Ru(0001) (clean surface), full inhibitor layer of benzoic acid (bound by PhCOOH → C7H5O2* + ½ H2), 1.57 nm² surface unit cell, packing density 1.9 molecules/nm² / r2SCAN+rVV10 / average oxygen–ruthenium distance for the bonds that attach the adsorbate to the surface 2.11 Å / average carbon–ruthenium distance for the bonds that attach the adsorbate to the surface 2.33 Å / mean Bader charge of the largest adsorbed fragment of a molecule -1.21 e / difference in cell dipole moment, inhibited minus uninhibited surface (positive if its positive end points outward) 0.82 e Å